Simulation summary

## Na2MgSn [F-43m]
r²SCAN results
theoretical band gap: 0.10 eV

## BaRaLi$_{4}$Te$_{4}$ [#65]
HSEsol results
energy of formation: -1.47 eV/atom

## CsCl-type CdLa
r²SCAN results
net moment: 0.23 μB/atom

## thallium iodide (TlI) [#148]
r2SCAN+rVV10 results
density: 6.72 g/cm³
energy above competing phases: 84 meV/atom
cohesive energy: 2.54 eV/atom
experiment: TlI (Cmcm): cohesive energy = 2.1 eV per atom; TlI (phase not stated): density = 7.1 g/cm³ (one of two forms listed, form not named)

## Co$_{3}$U$_{2}$Si [#194]
r²SCAN results
net moment: 0.00 μB/atom

## AuAgMn [#62]
r²SCAN results
density: 11.93 g/cm³
energy above competing phases: 62 meV/atom
cohesive energy: 3.34 eV/atom
states at Fermi level: 0.34 per eV per atom

## FeCrO$_{4}$H$_{2}$ [#14]
r²SCAN results
bulk modulus: 185 GPa

## Hg$_{3}$Tl$_{2}$Ge$_{2}$Se$_{8}$ [#5]
r2SCAN+rVV10 results
net moment: 0.00 μB/atom

## Rb2WO4 [C2/m]
HSEsol results
energy of formation: -2.21 eV/atom

## PbPd$_{3}$ [#221]
r²SCAN results
bulk modulus: 146 GPa

## Al$_{4}$Cs$_{2}$O$_{7}$ [#12]
r²SCAN results
energy of formation: -2.96 eV/atom

## HfAgCsF$_{6}$ [#156]
r²SCAN results
energy of formation: -3.19 eV/atom